Formula & Functional & Remark & Result & measured \\
\hline
NbSe₂(0001) [P6₃/mmc] on a CuGaTe₂(103) [I4̄2d] substrate & r2SCAN+rVV10 with HSE06 band edges & this method failed a lab check: a barrier's change between two metals on one substrate & barrier height Φ_Bn 1.00 eV; barrier height Φ_Bp 0.196 eV & - \\
V₃B₄(001) [Immm] on a MgF₂(100) [P4₂/mnm] substrate & r2SCAN+rVV10 with HSE06 band edges & this method failed a lab check: a barrier's change between two metals on one substrate & barrier height Φ_Bn 2.10 eV; barrier height Φ_Bp 7.53 eV & - \\
Al(100) [Fm3̄m] on a LiOH(001) [P4/nmm] substrate & r2SCAN+rVV10 with HSE06 band edges & this method failed a lab check: a barrier's change between two metals on one substrate & barrier height Φ_Bn 3.88 eV; barrier height Φ_Bp 2.31 eV & - \\
ScGe(001) [Cmcm] on an AsS₂(100) [P2₁] substrate & r2SCAN+rVV10 with HSE06 band edges & this method failed a lab check: a barrier's change between two metals on one substrate & barrier height Φ_Bn 0.929 eV; barrier height Φ_Bp 1.12 eV & - \\
Au(100) [Fm3̄m] on a Rb₂PtS₂(011) [Immm] substrate & r2SCAN+rVV10 with HSE06 band edges & this method failed a lab check: a barrier's change between two metals on one substrate & barrier height Φ_Bn 1.54 eV; barrier height Φ_Bp 0.872 eV & - \\
film of Pt(001) on LiCl(110) & r2SCAN+rVV10 with HSE06 band edges & - & barrier height Φ_Bn 4.42 eV & - \\
C₄₉-TiSi₂ contact to SiGe(100) & r2SCAN with HSE06 band edges & - & barrier height Φ_Bn 0.648 eV; barrier height Φ_Bp 0.387 eV & - \\
Fm-3m Ag(100) on P4/nmm LaOBr(001) & r2SCAN+rVV10 with HSE06 band edges & this method failed a lab check: a barrier's change between two metals on one substrate & barrier height Φ_Bn 1.08 eV; barrier height Φ_Bp 3.94 eV & - \\
Zr₃Si(110) [P4₂/n] on a BiTaO₄(010) [Pnna] substrate & r2SCAN+rVV10 with HSE06 band edges & this method failed a lab check: a barrier's change between two metals on one substrate & barrier height Φ_Bn 1.22 eV; barrier height Φ_Bp 2.99 eV & - \\
Ta₄AlC₃(0001) [P6₃/mmc] on a WS₂(0001) [P6₃/mmc] substrate, coincidence cell 2 & r2SCAN+rVV10 with HSE06 band edges & this method failed a lab check: a barrier's change between two metals on one substrate & barrier height Φ_Bn 0.702 eV; barrier height Φ_Bp 0.802 eV & - \\
NbN(100) [Fm3̄m] on a PbCl₂(001) [Pnma] substrate, coincidence cell 3 & r2SCAN+rVV10 with HSE06 band edges & this method failed a lab check: a barrier's change between two metals on one substrate & barrier height Φ_Bn 0.586 eV; barrier height Φ_Bp 3.67 eV & - \\
Ag(111) [Fm3̄m] on a Mg₂Sn(111) [Fm3̄m] substrate & r2SCAN+rVV10 with HSE06 band edges & this method failed a lab check: a barrier's change between two metals on one substrate & barrier height Φ_Bn 0.0478 eV; barrier height Φ_Bp -0.00672 eV & - \\
Os contact to BP(110) & r2SCAN with HSE06 band edges & this method failed a lab check: a barrier's change between two contacts on one III–V crystal; this method failed a lab check: a barrier's change between two nitrides or other such compounds on Si or Ge & barrier height Φ_Bn 1.18 eV; barrier height Φ_Bp 0.770 eV & - \\
Ag(100) [Fm3̄m] on a LiO(101̄2) [P6₃/mmc] substrate, coincidence cell 2 & r2SCAN+rVV10 with HSE06 band edges & this method failed a lab check: a barrier's change between two metals on one substrate & barrier height Φ_Bn 3.23 eV; barrier height Φ_Bp 1.13 eV & - \\
P42/mnm IrO2(100) on P63mc AlN(11-20), fit 2 & r2SCAN+rVV10 with HSE06 band edges & this method failed a lab check: a barrier's change between two metals on one substrate & barrier height Φ_Bn 3.56 eV; barrier height Φ_Bp 2.08 eV & - \\
film of Ir(111) on SnO₂(101) & r2SCAN+rVV10 with HSE06 band edges & - & barrier height Φ_Bn 0.381 eV & - \\
NbAs₂(201̄) [C2/m] on a Xe(111) [Fm3̄m] substrate, coincidence cell 3 & r2SCAN+rVV10 with HSE06 band edges & this method failed a lab check: a barrier's change between two metals on one substrate & barrier height Φ_Bn 3.88 eV; barrier height Φ_Bp 3.09 eV & - \\
Cu(001) on SiO2(0001) (quartz structure) & r2SCAN+rVV10 with HSE06 band edges & - & barrier height Φ_Bn 2.25 eV & Cu on SiO2 (amorphous): Schottky barrier for electrons = 3.8 eV (film, relative to Al barrier set at 3.2 eV, MOS flat-band voltage) \\
NbTe₂(101̄) [C2/m] on an InAs(110) [F4̄3m] substrate & r2SCAN+rVV10 with HSE06 band edges & this method failed a lab check: a barrier's change between two metals on one substrate & barrier height Φ_Bn -0.248 eV; barrier height Φ_Bp 0.539 eV & - \\
TiC(100) [Fm3̄m] on a MnTe(112̄0) [P6₃/mmc] substrate & r2SCAN+rVV10 with HSE06 band edges & this method failed a lab check: a barrier's change between two metals on one substrate & barrier height Φ_Bn 0.552 eV; barrier height Φ_Bp 0.513 eV & - \\
1L BiOI/Rh(100) & r2SCAN+rVV10 with HSE06 band edges & this method failed a lab check: a barrier's change between two contacts, against spectra & barrier height Φ_Bn -0.376 eV; barrier height Φ_Bp 2.43 eV & - \\
Ti(101̄0) [P6₃/mmc] on a CdTe(110) [F4̄3m] substrate & r2SCAN+rVV10 with HSE06 band edges & this method failed a lab check: a barrier's change between two metals on one substrate & barrier height Φ_Bn -0.129 eV; barrier height Φ_Bp 1.42 eV & Ti on CdTe: Schottky barrier for holes = 1.15 eV \\
Ag(110) [Fm3̄m] on a GdNbO₄(010) [C2/c] substrate & r2SCAN+rVV10 with HSE06 band edges & this method failed a lab check: a barrier's change between two metals on one substrate; 4f levels left out & barrier height Φ_Bn 0.747 eV; barrier height Φ_Bp 4.44 eV & - \\
Cmcm BaPd(010) on Aea2 Si2CN4(100) & r2SCAN+rVV10 with HSE06 band edges & this method failed a lab check: a barrier's change between two metals on one substrate & barrier height Φ_Bn 3.03 eV; barrier height Φ_Bp 2.74 eV & - \\